Calculated properties

Within PBEsol on HSE06 geometries, Ga on N's site in wurtzite GaN in P63mc (charge +2, spin 1, about C3v symmetry, nucleus: Ga with 4 Ga at 2.37 to 2.59 Å, part of the defect and with the most spin) is found to have a ⁶⁹Ga nuclear quadrupole coupling eQV_zz/h of 90.6 MHz and an atomic spin population (Voronoi partitioning) of 0.685 electrons.

A Cr(Ga) center in beta-Ga2O3 in No. 12 (charge +2, spin 1/2, on the Ga site with 4 O at a mean 1.84 Å, about Cs symmetry, nucleus: Ga with 6 O at 1.91 to 2.14 Å, 3.4 Å from the atom with the most spin, mean of 2 alike) was studied in PBEsol on HSE06 geometries, where its ⁶⁹Ga nuclear quadrupole coupling eQV_zz/h equals 23.0 MHz and its atomic spin population (Voronoi partitioning) equals 0.001 electrons.

A P(O) center in InGaZnO4 in No. 10 (Ga and Zn ordered in rows, charge 0, spin 1/2, on the O site with 2 Ga and 2 Zn at a mean 2.03 Å, about Cs symmetry, nucleus: Ga with 3 O at 1.84 to 1.90 Å and 1 P at 2.21 Å, 2.21 Å from the atom with the most spin, mean of 2 alike) was studied in DD-PBE0 on HSE06 geometries (remark: this charge is never the stable one), where its ⁶⁹Ga nuclear quadrupole coupling eQV_zz/h equals 21.9 MHz and its atomic spin population (Voronoi partitioning) equals 0.001 electrons.